Relaxed structures from a DFT study of these cases:
- a 2-atom Fe cluster on bare RuAl(110)
- a single Fe adatom on bare RuAl(110)
- a 3-atom Fe cluster on bare RuAl(110)
- a 4-atom Fe cluster on bare RuAl(110)
- a 5-atom Fe cluster on bare RuAl(110)
- a 6-atom Fe cluster on bare RuAl(110)

They can include metastable forms and reference structures, such as a clean host or a free molecule. Learned potentials proposed many of the starting structures, and made any amorphous part.

A slab (Al32Fe4Ru32, net moment 11.2 μB), relaxed in PBEsol with the first 32 atoms held:
68
Lattice="11.9071 0 0 -5.9535 8.4196 0 0 0 24.8" pbc="T T F"
Al 1.488 0 2
Al 4.465 0 2
Al 7.442 0 2
Al 10.419 0 2
Ru 0 2.105 2
Ru 2.977 2.105 2
Ru 5.954 2.105 2
Ru 8.93 2.105 2
Al -1.488 4.21 2
Al 1.488 4.21 2
Al 4.465 4.21 2
Al 7.442 4.21 2
Ru -2.977 6.315 2
Ru 0 6.315 2
Ru 2.977 6.315 2
Ru 5.954 6.315 2
Ru 0 0 4.105
Ru 2.977 0 4.105
Ru 5.954 0 4.105
Ru 8.93 0 4.105
Al -1.488 2.105 4.105
Al 1.488 2.105 4.105
Al 4.465 2.105 4.105
Al 7.442 2.105 4.105
Ru -2.977 4.21 4.105
Ru 0 4.21 4.105
Ru 2.977 4.21 4.105
Ru 5.954 4.21 4.105
Al -4.465 6.315 4.105
Al -1.488 6.315 4.105
Al 1.488 6.315 4.105
Al 4.465 6.315 4.105
Al 7.449 0.009 6.182
Al 10.412 0.01 6.181
Ru 0.004 2.098 6.21
Ru 2.977 2.106 6.192
Ru 5.95 2.098 6.21
Ru 8.93 2.129 6.226
Al -1.442 4.21 6.16
Al 1.503 4.208 6.17
Al 4.451 4.208 6.17
Al 7.395 4.211 6.16
Ru -2.977 6.294 6.225
Ru 0.023 6.322 6.185
Ru 2.977 6.323 6.183
Ru 5.931 6.322 6.185
Al -4.459 8.418 6.193
Al -1.494 8.417 6.193
Ru -2.976 4.213 8.234
Ru -0.022 0.037 8.267
Ru 5.976 0.036 8.268
Ru 8.931 0.007 8.263
Al -1.48 2.12 8.346
Al 1.526 2.08 8.326
Al 4.429 2.079 8.325
Al 7.434 2.12 8.346
Ru 0.045 4.191 8.313
Ru 2.978 4.209 8.269
Ru 5.908 4.192 8.314
Al -1.367 6.339 8.262
Al 1.508 6.32 8.308
Al 4.447 6.322 8.308
Al 7.32 6.339 8.263
Ru -2.978 8.346 8.324
Fe -1.618 4.534 10.13
Fe 7.573 4.535 10.13
Fe -2.976 6.531 10.149
Fe -2.976 5.084 11.901

A slab (Al32Fe4Ru32, net moment 14.2 μB), relaxed in r2SCAN+rVV10 with the first 32 atoms held:
68
Lattice="11.9071 0 0 -5.9535 8.4196 0 0 0 24.8" pbc="T T F"
Al 1.488 0 2
Al 4.465 0 2
Al 7.442 0 2
Al 10.419 0 2
Ru 0 2.105 2
Ru 2.977 2.105 2
Ru 5.954 2.105 2
Ru 8.93 2.105 2
Al -1.488 4.21 2
Al 1.488 4.21 2
Al 4.465 4.21 2
Al 7.442 4.21 2
Ru -2.977 6.315 2
Ru 0 6.315 2
Ru 2.977 6.315 2
Ru 5.954 6.315 2
Ru 0 0 4.105
Ru 2.977 0 4.105
Ru 5.954 0 4.105
Ru 8.93 0 4.105
Al -1.488 2.105 4.105
Al 1.488 2.105 4.105
Al 4.465 2.105 4.105
Al 7.442 2.105 4.105
Ru -2.977 4.21 4.105
Ru 0 4.21 4.105
Ru 2.977 4.21 4.105
Ru 5.954 4.21 4.105
Al -4.465 6.315 4.105
Al -1.488 6.315 4.105
Al 1.488 6.315 4.105
Al 4.465 6.315 4.105
Al 1.466 0.01 6.178
Al 4.465 -0.001 6.219
Al 7.464 0.01 6.178
Al 10.419 0.009 6.179
Ru -0.006 2.119 6.224
Ru 2.982 2.092 6.224
Ru 5.948 2.091 6.224
Ru 8.936 2.118 6.224
Al -1.488 4.211 6.219
Al 1.511 4.2 6.178
Al 4.465 4.201 6.179
Al 7.42 4.2 6.179
Ru -3.004 6.315 6.185
Ru 0.027 6.315 6.185
Ru 2.996 6.315 6.171
Ru 5.935 6.315 6.171
Al -1.488 6.315 8.114
Al 1.607 6.315 8.245
Al 7.323 6.314 8.245
Ru 8.967 0.025 8.293
Ru 11.87 0.025 8.293
Al 4.465 2.04 8.312
Al 1.489 2.105 8.327
Al 7.442 2.106 8.327
Al -1.488 2.169 8.312
Ru 3.015 4.185 8.293
Ru 5.915 4.185 8.293
Al 4.465 6.316 8.279
Ru 0.083 4.267 8.38
Ru 8.848 4.267 8.38
Ru -3.06 8.363 8.38
Ru 0.083 8.363 8.38
Fe -1.488 4.347 10.222
Fe -2.868 6.315 10.204
Fe -0.108 6.314 10.204
Fe -1.488 8.282 10.221

A slab (Al32Fe4Ru32, net moment 13 μB), relaxed in RPBE with the first 32 atoms held:
68
Lattice="11.9071 0 0 -5.9535 8.4196 0 0 0 24.8" pbc="T T F"
Al 1.488 0 2
Al 4.465 0 2
Al 7.442 0 2
Al 10.419 0 2
Ru 0 2.105 2
Ru 2.977 2.105 2
Ru 5.954 2.105 2
Ru 8.93 2.105 2
Al -1.488 4.21 2
Al 1.488 4.21 2
Al 4.465 4.21 2
Al 7.442 4.21 2
Ru -2.977 6.315 2
Ru 0 6.315 2
Ru 2.977 6.315 2
Ru 5.954 6.315 2
Ru 0 0 4.105
Ru 2.977 0 4.105
Ru 5.954 0 4.105
Ru 8.93 0 4.105
Al -1.488 2.105 4.105
Al 1.488 2.105 4.105
Al 4.465 2.105 4.105
Al 7.442 2.105 4.105
Ru -2.977 4.21 4.105
Ru 0 4.21 4.105
Ru 2.977 4.21 4.105
Ru 5.954 4.21 4.105
Al -4.465 6.315 4.105
Al -1.488 6.315 4.105
Al 1.488 6.315 4.105
Al 4.465 6.315 4.105
Al 1.475 0.01 6.234
Al 7.456 0.009 6.234
Al 10.419 0.005 6.235
Al 1.502 4.2 6.234
Al 4.465 4.205 6.235
Al 7.428 4.2 6.234
Ru -3 6.315 6.234
Ru 0.023 6.315 6.234
Ru 2.987 6.315 6.225
Ru 5.943 6.315 6.225
Al 4.465 0.001 6.274
Ru -0.005 2.116 6.264
Ru 2.982 2.094 6.264
Ru 5.949 2.094 6.264
Ru 8.935 2.116 6.264
Al -1.488 4.209 6.274
Al -1.488 6.315 8.23
Ru 8.951 0.017 8.38
Ru 11.886 0.017 8.38
Al -1.488 2.144 8.421
Al 1.489 2.106 8.426
Al 4.465 2.066 8.421
Al 7.442 2.106 8.426
Ru 2.999 4.194 8.38
Ru 5.931 4.194 8.38
Al 1.575 6.315 8.376
Al 4.465 6.316 8.396
Al 7.356 6.314 8.376
Ru 0.057 4.246 8.488
Ru 8.873 4.245 8.488
Ru -3.035 8.384 8.488
Ru 0.058 8.384 8.488
Fe -1.488 4.326 10.382
Fe -2.824 6.315 10.385
Fe -0.153 6.314 10.385
Fe -1.488 8.303 10.382

A slab (Al32Fe4Ru32, net moment 11.5 μB), relaxed in r2SCAN+rVV10 with the first 32 atoms held:
68
Lattice="11.9071 0 0 -5.9535 8.4196 0 0 0 24.8" pbc="T T F"
Al 1.488 0 2
Al 4.465 0 2
Al 7.442 0 2
Al 10.419 0 2
Ru 0 2.105 2
Ru 2.977 2.105 2
Ru 5.954 2.105 2
Ru 8.93 2.105 2
Al -1.488 4.21 2
Al 1.488 4.21 2
Al 4.465 4.21 2
Al 7.442 4.21 2
Ru -2.977 6.315 2
Ru 0 6.315 2
Ru 2.977 6.315 2
Ru 5.954 6.315 2
Ru 0 0 4.105
Ru 2.977 0 4.105
Ru 5.954 0 4.105
Ru 8.93 0 4.105
Al -1.488 2.105 4.105
Al 1.488 2.105 4.105
Al 4.465 2.105 4.105
Al 7.442 2.105 4.105
Ru -2.977 4.21 4.105
Ru 0 4.21 4.105
Ru 2.977 4.21 4.105
Ru 5.954 4.21 4.105
Al -4.465 6.315 4.105
Al -1.488 6.315 4.105
Al 1.488 6.315 4.105
Al 4.465 6.315 4.105
Al 7.442 0.006 6.189
Al 10.419 0.006 6.189
Ru 0.004 2.098 6.21
Ru 2.977 2.104 6.189
Ru 5.95 2.098 6.21
Ru 8.93 2.115 6.233
Al -1.439 4.209 6.165
Al 1.506 4.209 6.173
Al 4.447 4.209 6.173
Al 7.392 4.209 6.165
Ru -2.977 6.301 6.224
Ru 0.021 6.321 6.19
Ru 2.977 6.325 6.186
Ru 5.933 6.321 6.189
Al -4.463 8.416 6.201
Al -1.49 8.416 6.201
Ru -2.977 4.218 8.236
Ru -0.018 0.032 8.306
Ru 5.972 0.032 8.306
Ru 8.93 0.018 8.29
Al -1.466 2.127 8.323
Al 1.529 2.076 8.302
Al 4.424 2.075 8.302
Al 7.419 2.127 8.323
Ru 0.064 4.19 8.337
Ru 2.977 4.209 8.299
Ru 5.89 4.19 8.337
Al -1.371 6.324 8.251
Al 1.51 6.324 8.293
Al 4.444 6.325 8.292
Al 7.324 6.324 8.251
Ru -2.977 8.345 8.35
Fe -1.63 4.499 10.202
Fe 7.584 4.499 10.202
Fe -2.977 6.558 10.208
Fe -2.977 5.145 12.082

A slab (Al32Fe4Ru32, net moment 11.9 μB), relaxed in RPBE with the first 32 atoms held:
68
Lattice="11.9071 0 0 -5.9535 8.4196 0 0 0 24.8" pbc="T T F"
Al 1.488 0 2
Al 4.465 0 2
Al 7.442 0 2
Al 10.419 0 2
Ru 0 2.105 2
Ru 2.977 2.105 2
Ru 5.954 2.105 2
Ru 8.93 2.105 2
Al -1.488 4.21 2
Al 1.488 4.21 2
Al 4.465 4.21 2
Al 7.442 4.21 2
Ru -2.977 6.315 2
Ru 0 6.315 2
Ru 2.977 6.315 2
Ru 5.954 6.315 2
Ru 0 0 4.105
Ru 2.977 0 4.105
Ru 5.954 0 4.105
Ru 8.93 0 4.105
Al -1.488 2.105 4.105
Al 1.488 2.105 4.105
Al 4.465 2.105 4.105
Al 7.442 2.105 4.105
Ru -2.977 4.21 4.105
Ru 0 4.21 4.105
Ru 2.977 4.21 4.105
Ru 5.954 4.21 4.105
Al -4.465 6.315 4.105
Al -1.488 6.315 4.105
Al 1.488 6.315 4.105
Al 4.465 6.315 4.105
Al 7.446 0.008 6.241
Al 10.414 0.008 6.24
Ru 2.977 2.105 6.238
Al -1.452 4.21 6.222
Al 1.501 4.21 6.225
Al 4.453 4.21 6.225
Al 7.405 4.21 6.222
Ru 0.016 6.32 6.242
Ru 2.977 6.324 6.235
Ru 5.938 6.321 6.242
Al -4.46 8.417 6.249
Al -1.493 8.417 6.249
Ru 0.004 2.099 6.258
Ru 5.95 2.099 6.258
Ru 8.93 2.123 6.271
Ru -2.977 6.299 6.278
Ru -0.015 0.033 8.389
Ru 5.969 0.033 8.389
Ru 8.93 0.007 8.383
Al -1.479 2.118 8.438
Al 1.527 2.082 8.419
Al 4.427 2.082 8.418
Al 7.432 2.118 8.438
Ru 0.049 4.189 8.434
Ru 2.977 4.212 8.383
Ru 5.905 4.189 8.434
Ru 8.93 4.207 8.378
Al -1.384 6.327 8.379
Al 1.504 6.322 8.408
Al 4.45 6.322 8.408
Al 7.338 6.327 8.379
Ru -2.977 8.357 8.44
Fe -1.61 4.52 10.361
Fe 7.563 4.52 10.361
Fe -2.977 6.573 10.375
Fe -2.977 5.122 12.22

A slab (Al32Fe5Ru32, net moment 15.6 μB), relaxed in PBEsol with the first 32 atoms held:
69
Lattice="11.9071 0 0 -5.9535 8.4196 0 0 0 24.8" pbc="T T F"
Al 1.488 0 2
Al 4.465 0 2
Al 7.442 0 2
Al 10.419 0 2
Ru 0 2.105 2
Ru 2.977 2.105 2
Ru 5.954 2.105 2
Ru 8.93 2.105 2
Al -1.488 4.21 2
Al 1.488 4.21 2
Al 4.465 4.21 2
Al 7.442 4.21 2
Ru -2.977 6.315 2
Ru 0 6.315 2
Ru 2.977 6.315 2
Ru 5.954 6.315 2
Ru 0 0 4.105
Ru 2.977 0 4.105
Ru 5.954 0 4.105
Ru 8.93 0 4.105
Al -1.488 2.105 4.105
Al 1.488 2.105 4.105
Al 4.465 2.105 4.105
Al 7.442 2.105 4.105
Ru -2.977 4.21 4.105
Ru 0 4.21 4.105
Ru 2.977 4.21 4.105
Ru 5.954 4.21 4.105
Al -4.465 6.315 4.105
Al -1.488 6.315 4.105
Al 1.488 6.315 4.105
Al 4.465 6.315 4.105
Al 1.504 0.008 6.196
Al 4.452 0.003 6.153
Al 7.405 0.009 6.171
Al 10.456 0.005 6.173
Ru 0.006 2.102 6.216
Ru 2.984 2.116 6.218
Ru 5.95 2.119 6.237
Ru 8.93 2.086 6.23
Al -1.492 4.2 6.184
Al 1.48 4.199 6.169
Al 4.462 4.21 6.213
Al 7.46 4.202 6.173
Ru -2.967 6.311 6.179
Ru -0.012 6.309 6.195
Ru 2.942 6.326 6.181
Ru 5.984 6.31 6.179
Al 4.446 6.316 8.108
Ru 3.044 0.006 8.264
Ru 5.892 0.002 8.303
Ru 8.922 0.017 8.269
Al -1.466 2.101 8.332
Al 1.508 2.064 8.339
Al 4.465 2.165 8.343
Ru 0.011 4.17 8.255
Ru 8.927 4.197 8.258
Al -4.381 6.346 8.291
Al -1.49 6.27 8.311
Al 1.404 6.302 8.296
Al 7.414 2.111 8.362
Ru 2.906 4.241 8.358
Ru 6.023 4.273 8.356
Ru 5.977 8.382 8.374
Fe 4.471 4.36 10.145
Fe 1.528 8.212 10.088
Fe 3.111 6.29 10.207
Fe 5.734 6.329 10.182
Fe 4.374 8.231 10.202

A slab (Al32Fe5Ru32, net moment 14.7 μB), relaxed in PBEsol with the first 32 atoms held:
69
Lattice="11.9071 0 0 -5.9535 8.4196 0 0 0 24.8" pbc="T T F"
Al 1.488 0 2
Al 4.465 0 2
Al 7.442 0 2
Al 10.419 0 2
Ru 0 2.105 2
Ru 2.977 2.105 2
Ru 5.954 2.105 2
Ru 8.93 2.105 2
Al -1.488 4.21 2
Al 1.488 4.21 2
Al 4.465 4.21 2
Al 7.442 4.21 2
Ru -2.977 6.315 2
Ru 0 6.315 2
Ru 2.977 6.315 2
Ru 5.954 6.315 2
Ru 0 0 4.105
Ru 2.977 0 4.105
Ru 5.954 0 4.105
Ru 8.93 0 4.105
Al -1.488 2.105 4.105
Al 1.488 2.105 4.105
Al 4.465 2.105 4.105
Al 7.442 2.105 4.105
Ru -2.977 4.21 4.105
Ru 0 4.21 4.105
Ru 2.977 4.21 4.105
Ru 5.954 4.21 4.105
Al -4.465 6.315 4.105
Al -1.488 6.315 4.105
Al 1.488 6.315 4.105
Al 4.465 6.315 4.105
Ru -0.018 2.104 6.185
Ru 2.995 2.105 6.184
Ru 5.967 2.106 6.17
Ru 8.917 2.104 6.17
Al -1.506 4.218 6.171
Al 1.489 4.215 6.211
Al 4.482 4.219 6.173
Al 7.443 4.215 6.178
Ru -2.983 6.323 6.219
Ru 0.006 6.306 6.219
Ru 2.97 6.307 6.219
Ru 5.96 6.323 6.219
Al -4.466 8.415 6.212
Al -1.471 8.411 6.171
Al 1.488 8.414 6.179
Al 4.449 8.41 6.172
Al 1.489 2.105 8.158
Ru 3.043 0.028 8.344
Ru 11.842 0.028 8.348
Al 4.564 2.106 8.252
Al 7.442 2.104 8.298
Al 10.32 2.106 8.252
Ru -0.065 4.183 8.344
Ru 3.041 4.183 8.348
Ru 5.976 4.232 8.265
Ru 8.908 4.231 8.262
Al -1.488 6.314 8.336
Al 4.466 6.315 8.333
Ru 0.021 8.399 8.263
Ru 2.956 8.397 8.265
Al 1.487 6.268 8.353
Al -4.463 6.364 8.353
Fe 1.492 0.217 10.186
Fe 0.051 2.106 10.179
Fe 2.926 2.106 10.18
Fe 1.486 3.998 10.186
Fe 1.488 2.114 11.882

A slab (Al32Fe5Ru32, net moment 8.6 μB), relaxed in PBEsol with the first 32 atoms held:
69
Lattice="11.9071 0 0 -5.9535 8.4196 0 0 0 24.8" pbc="T T F"
Al 1.488 0 2
Al 4.465 0 2
Al 7.442 0 2
Al 10.419 0 2
Ru 0 2.105 2
Ru 2.977 2.105 2
Ru 5.954 2.105 2
Ru 8.93 2.105 2
Al -1.488 4.21 2
Al 1.488 4.21 2
Al 4.465 4.21 2
Al 7.442 4.21 2
Ru -2.977 6.315 2
Ru 0 6.315 2
Ru 2.977 6.315 2
Ru 5.954 6.315 2
Ru 0 0 4.105
Ru 2.977 0 4.105
Ru 5.954 0 4.105
Ru 8.93 0 4.105
Al -1.488 2.105 4.105
Al 1.488 2.105 4.105
Al 4.465 2.105 4.105
Al 7.442 2.105 4.105
Ru -2.977 4.21 4.105
Ru 0 4.21 4.105
Ru 2.977 4.21 4.105
Ru 5.954 4.21 4.105
Al -4.465 6.315 4.105
Al -1.488 6.315 4.105
Al 1.488 6.315 4.105
Al 4.465 6.315 4.105
Al 7.459 0.001 6.147
Al 1.447 0.004 6.165
Al 4.501 0.009 6.171
Al 10.402 0.011 6.201
Ru -0.004 2.104 6.211
Ru 2.978 2.083 6.233
Ru 5.958 2.116 6.241
Ru 8.923 2.116 6.217
Al -1.48 4.198 6.163
Al 1.494 4.201 6.188
Al 4.45 4.199 6.169
Al 7.443 4.207 6.216
Ru -2.944 6.325 6.182
Ru 0.012 6.31 6.194
Ru 2.969 6.31 6.175
Ru 5.922 6.309 6.175
Al 7.45 6.296 8.101
Ru 2.969 0.005 8.286
Ru 8.843 0.008 8.27
Al 10.4 2.048 8.337
Al 1.474 2.115 8.337
Al 7.44 2.179 8.348
Ru -0.018 4.165 8.255
Ru 3.001 4.201 8.264
Al -1.405 6.298 8.287
Al 1.493 6.252 8.309
Al 4.383 6.366 8.294
Ru 0.07 8.415 8.313
Al 4.488 2.099 8.366
Ru -2.891 4.233 8.356
Ru 5.873 4.274 8.364
Ru 5.947 8.385 8.378
Fe 7.453 4.431 10.146
Fe -1.503 8.249 10.064
Fe -3.153 6.371 10.189
Fe 6.19 6.409 10.198
Fe -4.374 8.31 10.222

A slab (Al32Fe5Ru32, net moment 14.7 μB), relaxed in PBEsol with the first 32 atoms held:
69
Lattice="11.9071 0 0 -5.9535 8.4196 0 0 0 24.8" pbc="T T F"
Al 1.488 0 2
Al 4.465 0 2
Al 7.442 0 2
Al 10.419 0 2
Ru 0 2.105 2
Ru 2.977 2.105 2
Ru 5.954 2.105 2
Ru 8.93 2.105 2
Al -1.488 4.21 2
Al 1.488 4.21 2
Al 4.465 4.21 2
Al 7.442 4.21 2
Ru -2.977 6.315 2
Ru 0 6.315 2
Ru 2.977 6.315 2
Ru 5.954 6.315 2
Ru 0 0 4.105
Ru 2.977 0 4.105
Ru 5.954 0 4.105
Ru 8.93 0 4.105
Al -1.488 2.105 4.105
Al 1.488 2.105 4.105
Al 4.465 2.105 4.105
Al 7.442 2.105 4.105
Ru -2.977 4.21 4.105
Ru 0 4.21 4.105
Ru 2.977 4.21 4.105
Ru 5.954 4.21 4.105
Al -4.465 6.315 4.105
Al -1.488 6.315 4.105
Al 1.488 6.315 4.105
Al 4.465 6.315 4.105
Ru -0.014 2.105 6.166
Ru 2.959 2.105 6.185
Ru 5.971 2.105 6.185
Ru 8.945 2.105 6.166
Al -1.488 4.214 6.178
Al 1.472 4.219 6.173
Al 4.465 4.216 6.214
Al 7.458 4.219 6.173
Ru -2.97 6.322 6.216
Ru -0.007 6.322 6.217
Ru 2.984 6.308 6.216
Ru 5.947 6.308 6.216
Al -4.481 8.41 6.172
Al -1.488 8.414 6.214
Al 1.505 8.41 6.173
Al 4.465 8.415 6.178
Al 1.39 2.105 8.243
Al 4.465 2.105 8.159
Al 7.54 2.105 8.243
Ru 2.908 0.028 8.347
Ru 6.022 0.027 8.348
Al -1.488 2.105 8.29
Ru -2.953 4.232 8.266
Ru -0.024 4.232 8.267
Ru 2.909 4.183 8.347
Ru 6.022 4.182 8.347
Al -4.465 6.314 8.329
Al 1.488 6.314 8.328
Al 4.465 6.264 8.348
Al -1.489 6.366 8.348
Ru 3.001 8.398 8.267
Ru 5.93 8.398 8.265
Fe 4.465 0.219 10.182
Fe 3.017 2.106 10.179
Fe 5.913 2.105 10.178
Fe 4.465 3.992 10.182
Fe 4.465 2.107 11.87

A slab (Al32Fe5Ru32, net moment 22.6 μB), relaxed in r2SCAN+rVV10 with the first 32 atoms held:
69
Lattice="11.9071 0 0 -5.9535 8.4196 0 0 0 24.8" pbc="T T F"
Al 1.488 0 2
Al 4.465 0 2
Al 7.442 0 2
Al 10.419 0 2
Ru 0 2.105 2
Ru 2.977 2.105 2
Ru 5.954 2.105 2
Ru 8.93 2.105 2
Al -1.488 4.21 2
Al 1.488 4.21 2
Al 4.465 4.21 2
Al 7.442 4.21 2
Ru -2.977 6.315 2
Ru 0 6.315 2
Ru 2.977 6.315 2
Ru 5.954 6.315 2
Ru 0 0 4.105
Ru 2.977 0 4.105
Ru 5.954 0 4.105
Ru 8.93 0 4.105
Al -1.488 2.105 4.105
Al 1.488 2.105 4.105
Al 4.465 2.105 4.105
Al 7.442 2.105 4.105
Ru -2.977 4.21 4.105
Ru 0 4.21 4.105
Ru 2.977 4.21 4.105
Ru 5.954 4.21 4.105
Al -4.465 6.315 4.105
Al -1.488 6.315 4.105
Al 1.488 6.315 4.105
Al 4.465 6.315 4.105
Al 1.453 0.002 6.184
Al 4.505 0.013 6.178
Al 7.457 0.004 6.15
Al 10.4 0.005 6.196
Ru -0.004 2.094 6.223
Ru 2.975 2.095 6.239
Ru 5.957 2.123 6.236
Ru 8.926 2.117 6.22
Al -1.47 4.197 6.173
Al 1.482 4.2 6.186
Al 4.448 4.207 6.171
Al 7.445 4.213 6.22
Ru -2.941 6.324 6.192
Ru 0.01 6.31 6.19
Ru 2.958 6.309 6.169
Ru 5.93 6.309 6.187
Al -4.441 6.31 8.117
Al 4.333 6.342 8.241
Ru 2.992 0.011 8.299
Ru 6.053 0.008 8.324
Ru 8.855 0.015 8.291
Al 1.449 2.076 8.322
Al 10.405 2.058 8.336
Al 7.445 2.191 8.317
Ru -0.001 4.17 8.298
Ru 2.965 4.174 8.285
Al -1.378 6.327 8.283
Al 1.492 6.264 8.285
Al 4.509 2.096 8.353
Ru -2.879 4.253 8.379
Ru 5.86 4.298 8.395
Ru 5.908 8.345 8.416
Fe 7.462 4.29 10.208
Fe 6.07 6.291 10.188
Fe -1.492 8.267 10.159
Fe -3.065 6.249 10.255
Fe -4.363 8.242 10.253

A slab (Al32Fe5Ru32, net moment 9 μB), relaxed in RPBE with the first 32 atoms held:
69
Lattice="11.9071 0 0 -5.9535 8.4196 0 0 0 24.8" pbc="T T F"
Al 1.488 0 2
Al 4.465 0 2
Al 7.442 0 2
Al 10.419 0 2
Ru 0 2.105 2
Ru 2.977 2.105 2
Ru 5.954 2.105 2
Ru 8.93 2.105 2
Al -1.488 4.21 2
Al 1.488 4.21 2
Al 4.465 4.21 2
Al 7.442 4.21 2
Ru -2.977 6.315 2
Ru 0 6.315 2
Ru 2.977 6.315 2
Ru 5.954 6.315 2
Ru 0 0 4.105
Ru 2.977 0 4.105
Ru 5.954 0 4.105
Ru 8.93 0 4.105
Al -1.488 2.105 4.105
Al 1.488 2.105 4.105
Al 4.465 2.105 4.105
Al 7.442 2.105 4.105
Ru -2.977 4.21 4.105
Ru 0 4.21 4.105
Ru 2.977 4.21 4.105
Ru 5.954 4.21 4.105
Al -4.465 6.315 4.105
Al -1.488 6.315 4.105
Al 1.488 6.315 4.105
Al 4.465 6.315 4.105
Al 1.457 0.003 6.233
Al 4.493 0.009 6.236
Al 7.457 0.001 6.203
Al -1.483 4.199 6.226
Al 1.493 4.202 6.241
Al 4.453 4.202 6.232
Ru -2.949 6.326 6.243
Ru 0.007 6.311 6.246
Ru 2.968 6.31 6.224
Ru 5.931 6.311 6.232
Al 10.406 0.008 6.253
Ru -0.003 2.102 6.26
Ru 2.978 2.087 6.28
Ru 5.958 2.116 6.285
Ru 8.925 2.115 6.264
Al 7.446 4.21 6.277
Al 7.449 6.3 8.229
Ru 2.974 0.005 8.437
Ru 6.026 -0.001 8.429
Ru 8.861 0.008 8.38
Al 1.468 2.105 8.422
Al 10.402 2.062 8.432
Al 7.443 2.171 8.436
Ru -0.011 4.174 8.372
Ru 2.987 4.194 8.38
Al -1.412 6.312 8.394
Al 1.494 6.264 8.407
Al 4.383 6.348 8.376
Al 4.491 2.1 8.456
Ru -2.903 4.233 8.487
Ru 5.886 4.265 8.488
Ru 5.934 8.386 8.509
Fe -1.473 8.304 10.276
Fe 7.446 4.342 10.378
Fe -3.136 6.319 10.413
Fe 6.124 6.361 10.391
Fe -4.397 8.313 10.434

A slab (Al32Fe5Ru32, net moment 20.1 μB), relaxed in r2SCAN+rVV10 with the first 32 atoms held:
69
Lattice="11.9071 0 0 -5.9535 8.4196 0 0 0 24.8" pbc="T T F"
Al 1.488 0 2
Al 4.465 0 2
Al 7.442 0 2
Al 10.419 0 2
Ru 0 2.105 2
Ru 2.977 2.105 2
Ru 5.954 2.105 2
Ru 8.93 2.105 2
Al -1.488 4.21 2
Al 1.488 4.21 2
Al 4.465 4.21 2
Al 7.442 4.21 2
Ru -2.977 6.315 2
Ru 0 6.315 2
Ru 2.977 6.315 2
Ru 5.954 6.315 2
Ru 0 0 4.105
Ru 2.977 0 4.105
Ru 5.954 0 4.105
Ru 8.93 0 4.105
Al -1.488 2.105 4.105
Al 1.488 2.105 4.105
Al 4.465 2.105 4.105
Al 7.442 2.105 4.105
Ru -2.977 4.21 4.105
Ru 0 4.21 4.105
Ru 2.977 4.21 4.105
Ru 5.954 4.21 4.105
Al -4.465 6.315 4.105
Al -1.488 6.315 4.105
Al 1.488 6.315 4.105
Al 4.465 6.315 4.105
Ru -0.03 2.105 6.14
Ru 8.961 2.105 6.14
Ru 2.97 2.105 6.191
Ru 5.96 2.105 6.191
Al -1.488 4.225 6.184
Al 1.471 4.217 6.183
Al 4.465 4.213 6.232
Al 7.459 4.217 6.183
Ru -2.975 6.327 6.232
Ru -0.002 6.326 6.232
Ru 2.978 6.303 6.232
Ru 5.952 6.303 6.232
Al -4.482 8.413 6.183
Al -1.488 8.417 6.232
Al 1.506 8.413 6.183
Al 4.465 8.404 6.184
Al 1.321 2.105 8.147
Al 7.61 2.105 8.145
Al 4.465 2.105 8.189
Al -1.488 2.105 8.252
Ru -2.937 4.241 8.303
Ru -0.04 4.241 8.303
Al 4.465 6.24 8.325
Al -4.465 6.315 8.345
Al 1.488 6.315 8.345
Al -1.489 6.39 8.326
Ru 3.016 8.389 8.303
Ru 5.914 8.389 8.303
Ru 2.904 0.079 8.409
Ru 6.026 0.079 8.409
Ru 2.903 4.132 8.409
Ru 6.027 4.131 8.409
Fe 2.718 2.107 10.164
Fe 6.213 2.107 10.162
Fe 4.465 0.143 10.258
Fe 4.465 4.074 10.258
Fe 4.466 2.109 11.639

A slab (Al32Fe5Ru32, net moment 15.4 μB), relaxed in RPBE with the first 32 atoms held:
69
Lattice="11.9071 0 0 -5.9535 8.4196 0 0 0 24.8" pbc="T T F"
Al 1.488 0 2
Al 4.465 0 2
Al 7.442 0 2
Al 10.419 0 2
Ru 0 2.105 2
Ru 2.977 2.105 2
Ru 5.954 2.105 2
Ru 8.93 2.105 2
Al -1.488 4.21 2
Al 1.488 4.21 2
Al 4.465 4.21 2
Al 7.442 4.21 2
Ru -2.977 6.315 2
Ru 0 6.315 2
Ru 2.977 6.315 2
Ru 5.954 6.315 2
Ru 0 0 4.105
Ru 2.977 0 4.105
Ru 5.954 0 4.105
Ru 8.93 0 4.105
Al -1.488 2.105 4.105
Al 1.488 2.105 4.105
Al 4.465 2.105 4.105
Al 7.442 2.105 4.105
Ru -2.977 4.21 4.105
Ru 0 4.21 4.105
Ru 2.977 4.21 4.105
Ru 5.954 4.21 4.105
Al -4.465 6.315 4.105
Al -1.488 6.315 4.105
Al 1.488 6.315 4.105
Al 4.465 6.315 4.105
Ru -0.011 2.105 6.22
Ru 2.966 2.105 6.241
Ru 5.965 2.105 6.241
Ru 8.942 2.105 6.22
Al -1.488 4.214 6.236
Al 1.476 4.218 6.231
Al 7.454 4.218 6.231
Al -4.477 8.412 6.231
Al 1.501 8.412 6.231
Al 4.465 8.416 6.236
Al 4.465 4.213 6.276
Ru -2.97 6.322 6.266
Ru -0.006 6.321 6.266
Ru 2.983 6.308 6.266
Ru 5.947 6.308 6.266
Al -1.488 8.416 6.276
Al 1.403 2.105 8.337
Al 4.466 2.105 8.289
Al 7.527 2.105 8.338
Al -1.488 2.105 8.388
Ru -2.955 4.23 8.385
Ru -0.022 4.23 8.385
Al -4.465 6.315 8.425
Al 1.489 6.314 8.425
Al 4.465 6.266 8.439
Al -1.488 6.364 8.439
Ru 2.998 8.399 8.385
Ru 5.932 8.399 8.385
Ru 2.916 0.025 8.471
Ru 6.015 0.024 8.471
Ru 2.916 4.185 8.472
Ru 6.015 4.186 8.472
Fe 4.466 0.182 10.405
Fe 2.969 2.106 10.394
Fe 5.96 2.106 10.395
Fe 4.466 4.032 10.407
Fe 4.464 2.11 12.145
